monoclinic (P21/c) HfO2 with Be on 3.12% of the cation sites and compensating vacancies on 1.56% of the O sites, clamped to the polar phase's (001) plane at +2% biaxial strain, in its own lowest orientation, one quasi-random Hf31BeO63 cell
functional: r²SCAN+rVV10
average dynamical charge of Be, Born (transverse): 2.03 e
average dynamical charge of Hf, Born (transverse): 5.11 e
average dynamical charge of O, Born (transverse): -2.54 e

polar orthorhombic (Pca21) Hf0.5Zr0.5O2 with Be on 3.12% of the cation sites and compensating vacancies on 1.56% of the O sites, stress-free, one quasi-random Zr16Hf15BeO63 cell
functional: r²SCAN+rVV10
average dynamical charge of Be, Born (transverse): 1.97 e
average dynamical charge of Hf, Born (transverse): 5.22 e
average dynamical charge of Zr, Born (transverse): 5.29 e
average dynamical charge of O, Born (transverse): -2.62 e

t-ZrO2:Be (P42/nmc) with 3.12% Be on the cation sublattice and 1.56% charge-compensating V_O on the O sublattice, clamped to the polar phase's (001) plane at +2% biaxial strain, in its own lowest orientation, one quasi-random Zr31BeO63 cell
functional: r²SCAN+rVV10
remark: the tetragonal cell is distorted, and is tetragonal only on average
average dynamical charge of Be, Born (transverse): 2.05 e
average dynamical charge of Zr, Born (transverse): 5.25 e
average dynamical charge of O, Born (transverse): -2.62 e